Computed values

crystal  case  theory  remark  result
Si nitride Si-N bond cleavage by F⁻ (Si(NH2)2F-NH2 cluster, water as solvent)  3 additional explicit H₂O, etchant at 1 mol L⁻¹, associative reaction path  r²SCAN-D4/SMD//B3LYP-D4  this method missed its lab check; ωB97M-V's Si-N barriers are far below those from measured etch rates  Gibbs free energy of activation ΔG‡ at 25 °C for the greatest climb from the reactants or any previously reached minimum 82.7 kJ mol⁻¹; log10 k (Eyring, per bond, k in s⁻¹, 25 °C, 1 M etchant) -1.7
the aqueous cleavage of the Si-N bond of Si(NHSiH3)3-NH2 (a cluster model of silicon nitride) by H3PO4 with H3O⁺  3 further explicit waters, etchant at 1 mol/L, its parts already together, associative path  r²SCAN-D4/SMD//B3LYP-D4  this method missed its lab check; ωB97M-V's Si-N barriers are far below those from measured etch rates  Gibbs free energy of activation ΔG‡ at 25 °C for the greatest climb from the reactants or any previously reached minimum 17.3 kJ mol⁻¹; decadic logarithm of the Eyring–Polanyi rate per bond in s⁻¹ at 25 °C with the pre-formed etchant complex at 1 mol dm⁻³ 9.8
aqueous-phase Si–O bond scission in the SiO2 model cluster Si(OSiH3)(OH)2-OSiH3 by H2O with the assistance of F⁻  with 3 extra explicit water molecules and 1 M etchant, via an associative route other than the lowest route identified  LC-ωPBE-D3(BJ)/SMD//B3LYP-D4  this method missed its lab check  Gibbs free energy of activation ΔG‡ at 25 °C for the greatest climb from the reactants or any previously reached minimum 75.5 kJ mol⁻¹
the aqueous cleavage of the Nb-N bond of NbO(OH)2-NHNbO(OH)2 (a cluster model of the oxidised surface of a nitride of Nb) by H2O2 (keeping its O-O bond)  3 further explicit waters, etchant at 1 mol/L, a path on which the metal first binds the new group  LC-ωPBE-D3(BJ)/SMD//B3LYP-D4  this method missed its lab check; rough, as its top isn't a saddle; the metal has fewer neighbors than in many solids, so may react far more easily than its film; the metal may hold too few waters; ωB97M-V's barriers on metals are below measured ones; forms with a further bridge, which can be much lower, were left out  largest free energy barrier at 25 °C measured from the reactants or any preceding on- or off-pathway minimum 39.9 kJ mol⁻¹; log10 k (Eyring, per bond, k in s⁻¹, 25 °C, 1 M etchant) 5.8
aqueous-phase In–N bond scission by HF + H3O⁺ in the InN model cluster In(OH)2(H2O)-NHIn(OH)2(H2O)  extra explicit H2O: 3, etchant: 1 mol/L, preassociated, pathway: metal binds incoming ligand first  PBE0-D3(BJ)/SMD//B3LYP-D4  this method missed its lab check; the metal has fewer neighbors than in many solids, so may react far more easily than its film; the metal may hold too few waters; ωB97M-V's barriers on metals are below measured ones; forms with a further bridge, which can be much lower, were left out  Gibbs free energy of activation ΔG‡ at 25 °C for the greatest climb from the reactants or any previously reached minimum 64.7 kJ mol⁻¹; decadic logarithm of the Eyring–Polanyi rate per bond in s⁻¹ at 25 °C with the pre-formed etchant complex at 1 mol dm⁻³ 1.5
aqueous reaction of the HF2⁻ ion with Ge(OH)3-NH2 (a model cluster for the oxidised surface of germanium nitride) that breaks the Ge–N bond  with 3 extra explicit water molecules and 1 M etchant, via an associative route other than the lowest route identified  PBE0-D3(BJ)/SMD//B3LYP-D4  this method missed its lab check  Gibbs free energy of activation ΔG‡ at 25 °C for the greatest climb from the reactants or any previously reached minimum 30.8 kJ mol⁻¹
reaction in water in which HO2⁻ retains its O–O bond while cleaving the W–O bond of a WO2(OH)-OWO2OH cluster used to model WO3  1 M etchant, 3 more waters treated explicitly, bond from the metal to the incoming group forms first  ωB97M-V/C-PCM//B3LYP-D4  this method missed its lab check; rough, as its top isn't a saddle; the metal has fewer neighbors than in many solids, so may react far more easily than its film; the metal may hold too few waters; ωB97M-V's barriers on metals are below measured ones; forms with a further bridge, which can be much lower, were left out  Gibbs free energy of activation ΔG‡ at 25 °C for the greatest climb from the reactants or any previously reached minimum 30.2 kJ mol⁻¹; log10 k (Eyring, per bond, k in s⁻¹, 25 °C, 1 M etchant) 7.5
oxidation of the Si-Si bond in the silicon cluster model Si(SiH3)F2-SiH3 by HOCl in aqueous solution  3 additional explicit water molecules, 1 M etchant, stepwise oxidation  ωB97M-V/C-PCM//B3LYP-D4  this method missed its lab check  Gibbs free energy of activation ΔG‡ at 25 °C for the greatest climb from the reactants or any previously reached minimum 77.6 kJ mol⁻¹; log10 k (Eyring, per bond, k in s⁻¹, 25 °C, 1 M etchant) -0.8
aqueous oxidation of the Si-Si bond of Si(SiH3)2(OH)-SiH3 (a cluster model of silicon) by H2O2 with H3O⁺  3 extra waters included explicitly, relative to the preassociated etchant at 1 M, single-step oxidation path  ωB97M-V/C-PCM//B3LYP-D4  this method missed its lab check  Gibbs free energy of activation ΔG‡ at 25 °C for the greatest climb from the reactants or any previously reached minimum 112.1 kJ mol⁻¹; decadic logarithm of the Eyring–Polanyi rate per bond in s⁻¹ at 25 °C with the pre-formed etchant complex at 1 mol dm⁻³ -6.8
wet-etch step in which aqueous OH⁻ breaks the Ga-P bond of the GaP cluster model Ga(OH)2(H2O)-PH2  hydrolysis in 1 M etchant with 3 extra explicit solvent waters  DLPNO-CCSD(T)/CBS//B3LYP-D4 plus ωB97M-V/SMD solvation  this method missed its lab check; the metal has fewer neighbors than in many solids, so may react far more easily than its film; the metal may hold too few waters; ωB97M-V's barriers on metals are below measured ones  Gibbs free energy of activation ΔG‡ at 25 °C for the greatest climb from the reactants or any previously reached minimum 95.0 kJ mol⁻¹; log10 k (Eyring, per bond, k in s⁻¹, 25 °C, 1 M etchant) -3.9
Si–N bond cleavage by aqueous OH⁻ in the silicon nitride cluster model SiF3-NHSiH3  with 3 extra explicit water molecules and 1 M etchant, via an associative route other than the lowest route identified  PBE0-D3(BJ)/SMD//B3LYP-D4  this method missed its lab check; ωB97M-V's Si-N barriers are far below those from measured etch rates  Gibbs free energy of activation ΔG‡ at 25 °C for the greatest climb from the reactants or any previously reached minimum 56.5 kJ mol⁻¹
the aqueous cleavage of the Y-O bond of YF2(H2O)-OY(OH)2(H2O) (a cluster model of Y2O3) by HCl  3 further explicit waters, etchant at 1 mol/L, its parts already together, a path on which the metal first binds the new group  r²SCAN-D4/SMD//B3LYP-D4  this method missed its lab check; rough, as its top isn't a saddle; the metal has fewer neighbors than in many solids, so may react far more easily than its film; the metal may hold too few waters; ωB97M-V's barriers on metals are below measured ones; forms with a further bridge, which can be much lower, were left out  Gibbs free energy of activation ΔG‡ at 25 °C for the greatest climb from the reactants or any previously reached minimum 37.8 kJ mol⁻¹; decadic logarithm of the Eyring–Polanyi rate per bond in s⁻¹ at 25 °C with the pre-formed etchant complex at 1 mol dm⁻³ 6.2
Si–Ge oxidation by HO2⁻(aq) in SiGe modeled as the Si(GeH3)3-GeH3 cluster  3 additional explicit water molecules, 1 M etchant, stepwise oxidation  r²SCAN-D4/SMD//B3LYP-D4  this method missed its lab check; ωB97M-V's barriers for Ge and SiGe are far above those from measured etch rates  Gibbs free energy of activation ΔG‡ at 25 °C for the greatest climb from the reactants or any previously reached minimum 41.7 kJ mol⁻¹; log10 k (Eyring, per bond, k in s⁻¹, 25 °C, 1 M etchant) 5.5
the aqueous cleavage of the Ga-O bond of Ga(OH)2(H2O)-OGa(OH)2(H2O) (a cluster model of Ga2O3) by water  3 further explicit waters, in pure water, hydrolysis  ωB97M-V/C-PCM//B3LYP-D4  this method missed its lab check; the metal has fewer neighbors than in many solids, so may react far more easily than its film; the metal may hold too few waters; ωB97M-V's barriers on metals are below measured ones; forms with a further bridge, which can be much lower, were left out  Gibbs free energy of activation ΔG‡ at 25 °C for the greatest climb from the reactants or any previously reached minimum 26.2 kJ mol⁻¹; base-10 logarithm of the per-bond Eyring rate (s⁻¹) in neat water at 25 °C 8.2
wet-etch step in which aqueous H2PO4⁻ breaks the In-O bond of the In2O3 cluster model In(OH)2(H2O)-OIn(OH)2(H2O)  microsolvated by 3 additional H2O, etchant at 1 M, associative route (new group binds the metal first), not the lowest identified  LC-ωPBE-D3(BJ)/SMD//B3LYP-D4  this method missed its lab check; rough, as a constrained structure stands in for a saddle; the metal has fewer neighbors than in many solids, so may react far more easily than its film; the metal may hold too few waters; ωB97M-V's barriers on metals are below measured ones; forms with a further bridge, which can be much lower, were left out  Gibbs free energy of activation ΔG‡ at 25 °C for the greatest climb from the reactants or any previously reached minimum 46.4 kJ mol⁻¹